According to PBE0@PBE, Al₈P₇As [Pmm2] (+2% axial strain along [010] at fixed cross-section) has a calculated band gap of 2.83 eV.